At the DFT (r2SCAN) level, BaAg₂InSn (No. 44) shows a resistivity times mean free path along worst axis of 23.3 ×10⁻¹⁶ Ω m².
At the DFT (r2SCAN) level, Mg₂Rh₃Sb (No. 164) shows an interband ε2 (0.5 eV) of 29, an interband ε2 (0.75 eV) of 34, an interband ε2 (1 eV) of 29, an interband ε2 (1.25 eV) of 21, an interband ε2 (1.5 eV) of 19 and an interband ε2 (2 eV) of 18.
At the DFT (r2SCAN) level, Li-exchanged natrolite (Li₂Al₂Si₃O₁₀·2H₂O) shows a mean Bader charge (Li) of 0.92 e, a mean Bader charge (Al) of 2.58 e, a mean Bader charge (H) of 0.62 e, a mean Bader charge (Si) of 3.34 e and a mean Bader charge (O) of -1.62 e.
At the r²SCAN+rVV10 level, C12H8CdN10S2 (Aea2) shows a hole density of states mass of 15 m_e, an effective density of valence states at 300 K of 1.4e+21 per cm³ and a distance to the next valence band of 0.00 eV.
According to DFT (r2SCAN), MnRh₃Al₂ (No. 123) has a quadrupole coupling size (Al) of 0.615 MHz and a highest NQR line (Al) of 0.184 MHz.
At the DFT (r2SCAN) level, Sc₆O₂N (No. 148) shows a nearest neighbours (Sc–N) of 2.21 Å and a nearest neighbours (Sc–O) of 2.23 Å.
According to DFT (r2SCAN), Pd8In2Sn (Immm) has a formation energy of -0.46 eV/atom.
According to DFT (r2SCAN), thiospinel Co₂MnS₄ has a mean Bader charge (Co) of 0.82 e, a mean Bader charge (Mn) of 1.19 e and a mean Bader charge (S) of -0.71 e.
At the DFT (r2SCAN) level, Au6ZnGe2 (C2/m) shows an electrons per atom (filled shells, Au 5d) of 9.7, a band centre from the Fermi level (filled shells, Au 5d) of -4.68 eV, an electrons per atom (filled shells, Zn 3d) of 10, a band centre from the Fermi level (filled shells, Zn 3d) of -7.76 eV, an electrons per atom (filled shells, Ge 4s) of 1.8 and a band centre from the Fermi level (filled shells, Ge 4s) of -8.35 eV.
At the r²SCAN shifted to the HSE06 gap level, LaPr₂SmO₄Se₃ (No. 38) (remark: 4f levels left out) shows a calculated onset above band gap of 0.18 eV, an onset of direct absorption at 10 per μm of 2.56 eV, a direct absorption at 589 nm of 0.00 per μm and an efficiency of an ideal solar cell 0.5 μm thick by direct absorption of 12.3 %.
According to DFT (r2SCAN), Ru2Si (C2/m) has a field gradient Vzz (Si) of -3.92 ×10²¹ V/m² and a field gradient's asymmetry (Si) of 0.19.
According to hybrid DFT (HSE06), Li₂US₄ (No. 74) has a calculated band gap of 1.61 eV.